Cr2P5O16 [P2/c, no. 13], (010) surface plane, top layer 2 P, then 4 O
functional: DFT-r2SCAN
vertical relaxation of surface phosphorus (negative towards the centre of the slab): -1.13 Å

10H-zinc sulfide [P63mc, no. 186], Al_Zn defect, on the 2a site, fractional coordinates 0, 0, 0.2
functional: DFT-HSE06
(+/0) thermodynamic transition level above the valence band edge: 3.34 eV
(+/0) thermodynamic transition level below the conduction band edge: 0.04 eV
measured: ZnS (phase not stated): defect level below the conduction band = 100 meV (for Al, donor), defect level below the conduction band = 0.1 eV (for Al, donor, approximate)

In5Bi3S12 [C2/m, no. 12], S_i defect
functional: r2SCAN with HSE06 band edges
remark: further charges may be stable
(5+/4+) thermodynamic transition level above the valence band edge: 0.38 eV
(5+/4+) thermodynamic transition level below the conduction band edge: 1.71 eV
(4+/2+) thermodynamic transition level above the valence band edge: 0.74 eV
(4+/2+) thermodynamic transition level below the conduction band edge: 1.35 eV
(2+/0) thermodynamic transition level above the valence band edge: 1.39 eV
(2+/0) thermodynamic transition level below the conduction band edge: 0.70 eV

CoCu2Ba2O2S2 [I4/mmm, no. 139], (001) surface plane, top layer half a plane of Cu, then S
functional: DFT-r2SCAN
vertical relaxation of surface copper (negative towards the centre of the slab): -0.53 Å

Ir3Ba2O9 [I23, no. 197]
functional: DFT-r2SCAN
closest Ir–O contact distance: 1.95 Å
closest Ba–O contact distance: 2.62 Å

Mg2GeSiN4 [Pmn21, no. 31], V_N defect, on the 2a site, fractional coordinates 0, 0.64, 0.65
functional: DD-RSH-CAM
remark: further charges may be stable
(2+/+) thermodynamic transition level above the valence band edge: 0.91 eV
(2+/+) thermodynamic transition level below the conduction band edge: 3.90 eV
(+/0) thermodynamic transition level above the valence band edge: 3.58 eV
(+/0) thermodynamic transition level below the conduction band edge: 1.24 eV
(0/-) thermodynamic transition level above the valence band edge: 4.01 eV
(0/-) thermodynamic transition level below the conduction band edge: 0.80 eV

Cu3In3SiSe8 [P-4], (102) surface, ending in Se over Cu and In2Se3, from the bulk band edges
functional: r2SCAN+rVV10
electron affinity: 4.79 eV

monoclinic zirconia [P21/c, no. 14], Ca_Zr-C_O associate
functional: DFT-HSE06
remark: C_O(+6) may not be converged
association energy (C_O^•••••• + Ca_Zr′′ ⇌ (C_O-Ca_Zr)^••••, > 0 is attractive): 3.07 eV

Hg2MgS3 [Cmc21, no. 36], S_Hg defect
functional: r2SCAN+rVV10 with HSE06 band edges
remark: further charges may be stable
unpaired electron number in the q = +2 state: 0.00
unpaired electron number in the q = +1 state: 1
unpaired electron number in the q = 0 state: 0.00
unpaired electron number in the q = -2 state: 0.00

FeNb4Si [P4/mcc, no. 124], (100) surface plane, top layer half a plane of Si, then Nb
functional: DFT-r2SCAN
directionally averaged tensile surface stress: 1.1 N/m

chalcopyrite cadmium silicon arsenide, neutral V_Cd defect, μ_Cd at the Cd-rich limit
functional: DFT-r2SCAN
formation energy before relaxation: 2.90 eV

cubic Laves phase Co2Ta, (110) surface plane, top layer half a plane of Co, then TaCo
functional: DFT-r2SCAN
surface energy: 2.98 J/m^2

γ-manganese sulfide [P63mc, no. 186], (10-10) surface plane, top layer MnS, then MnS
functional: DFT-r2SCAN
surface energy: 0.59 J/m^2

La3WO9B [P63, no. 173], (11-21) surface plane, top layer O, then O2B and, on the other side, top layer O, then 3 O
functional: DFT-r2SCAN
mean surface energy γ: 0.90 J/m^2
average of the principal surface stresses (mean of both faces, tension positive): 1.2 N/m

zinc tetrafluoroborate (Zn(BF4)2) [C2/c, no. 15], (100) surface plane, top layer F, then F and BF, from the bulk band edges
functional: DFT-HSE06
ionisation energy: 11.69 eV

ZnBr2 [I41/acd], neutral Zn vacancy, Zn-rich
functional: r2SCAN+rVV10
energy of formation: 4.77 eV